Simulation summary

At the DFT-r2SCAN level, a neutral N-on-C antisite (next to 6 Hf) in Hf3Zr2C2N3 (Cm) (30-atom cell, from the pure elements) shows an E$_{f}$ of -1.40 eV.
At the DFT-PBEsol level, a neutral Cu self-interstitial (Cu$_\text{i}$) in CuNiSi$_{2}$Y (I$\bar{4}$m2) (25-atom supercell, elemental reference states) shows an E$_{f}$ of 2.88 eV.
At the DFT-r2SCAN level, a sheet of platinum ditelluride (PtTe$_{2}$) shows an electron affinity χ of 4.07 eV.
According to DFT-r2SCAN, a Bi substitutional on Ta (BiTa) in wolframite-type gallium orthotantalate (P2/c) (1 out of 8) has an energy of substitution of 8.12 eV.
According to MS-PBEl, a neutral Ca vacancy in CaMgSc2Zn4 (R-3m) (32-atom cell, from the pure elements) (remark: doubtful: it includes the strain energy of another functional's geometry) has an E$_{f}$ of 0.99 eV.
At the HSE12s level, Cd$_{4}$S$_{4}$SeZn (Imm2) shows a calculated widest DOS gap near the Fermi level E$_{F}$ of 2.074 eV and a calculated gap between the highest occupied and lowest unoccupied levels of 2.074 eV.
At the rSCAN level, BaSr2CaO4 (P4/mmm) shows an enthalpy of formation of -2.92 eV atom⁻¹.
At the DFT-r2SCAN level, As$_{2}$CaY$_{2}$(100) (P4/mbm) (7.8 Å thick film) shows an electron affinity χ of 3.31 eV.
According to DFT-r2SCAN, a Pb substitutional on Si (PbSi) (3-fold site) in Cu$_{4}$Sc$_{3}$Si$_{4}$ (C2/m) (1 out of 12) has an energy of substitution of 1.63 eV.
At the DFT-PBEsol level, lanthanum polonide (LaPo) (Fm$\bar{3}$m) shows an average volume per atom of 35.0 A^3/atom.
At the DFT-PBEsol level, MgPd4Zn3 (P4/mmm) shows a bulk modulus B$_{0}$ of 149 GPa.
According to DFT-PBEsol, the (001) surface of MnP-type FeAs (Pnma) (11.8 Å film) (remark: not the ground state) has a DOS within ~0.2 eV of E$_{F}$ of 1.055 states/eV per atom, a spin polarization P close to the Fermi level of -53.07 % and a maximum spin magnetic moment on a single atom of 1.582 Bohr magnetons.
At the DFT-PBEsol level, a neutral O vacancy in BaIrSbO6 (P312) (27-atom cell, from the pure elements) shows an E$_{f}$ of 2.89 eV.
At the HSE12s level, a (001) film of CaTiF6 (about 8 Å thick, with Br for the outermost F) shows a calculated smallest valence-to-conduction band gap at the same k-point of 4.170 eV.
According to DFT-HSE06, a neutral B vacancy in NaSrBO3 (P21/c) (48-atom cell) has a calculated gap between the highest occupied and lowest unoccupied levels of 2.270 eV, a M$_{tot}$ per cell of 3 Bohr magnetons and a maximum spin magnetic moment on a single atom of 0.991 Bohr magnetons.
At the DFT-PBEsol level, Pb2SiGeO6 (Fm-3m) shows an enthalpy of formation of -1.69 eV atom⁻¹.